Simulation summary

crystal; functional; remark; relative energy of the surface-bond-cleaving geometry versus the lowest-lying intact geometry [eV]
3-atom Fe cluster on CH3-terminated Si(111), with one CH3 per top-layer Si atom; r2SCAN+rVV10; "this method missed its lab check; reactions weren't searched for, so a lower one may exist"; 2.24
monolayer MoTe2 with an adsorbed Fe_3 cluster; r2SCAN+rVV10; "this method missed its lab check; reactions weren't searched for, so a lower one may exist"; -3.56
2-atom Mn cluster on α-cristobalite SiO2(101) with 4.9 F per 100 Å²; r2SCAN+rVV10; "this method missed its lab check; reactions weren't searched for, so a lower one may exist"; -0.78